{"formula": "gas-phase dissociative ionization e⁻ + SeH(OMe) → SeH⁺ + OCH3 + 2 e⁻", "xc": "B2GP-PLYP-D3(BJ)//ωB97X-D3(BJ)", "remark": "not checked against measurements", "thermochemical threshold Eth(0 K) [eV]": 11.83}
{"formula": "HfO2 (amorphous, bare surface)", "case": "MoCl5 adsorbed on a full inhibitor layer of (dimethylamino)trimethylsilane (bound by SiMe3(NMe2) → SiC3H9* + C2H6N*; 0.8 per nm²), slab cell with a surface area of 1.19 nm²", "xc": "transition-state theory on HSE06-D3(BJ)//r2SCAN+rVV10", "remark": "not checked against measurements; one patch of a glass that a learned potential made; with estimated vibrations", "Arrhenius activation energy for molecular desorption (400 °C) [eV]": 3.39, "log10(k_des/s⁻¹) for molecular desorption at 250 °C": -15.9, "log10(k_des/s⁻¹) for molecular desorption at 400 °C": -8.6, "log10(k_des/s⁻¹) for molecular desorption at 550 °C": -4.0}